a-InGaZnO4 obtained at a quenching rate of 3 K ps⁻¹, O atom (bonded to 2 In and 1 Ga; 2.92 Å from the defect) at an O vacancy holding one H (charge -1; as H on metal; the missing O was bonded to 2 In and 1 Ga; nearest metals Ga at 1.5 Å, In at 1.8 Å, In at 2.3 Å, Zn at 3.1 Å and Zn at 3.2 Å) by r2SCAN (remark: such values missed their lab check; a learned potential made the glass; it may ionize in a larger cell; metals trap two of the electrons, and in HSE06 such forms are almost never as stable as charge +1) => ¹⁷O NMR quadrupolar coupling parameter C_Q 4.02 MHz, ηQ 0.49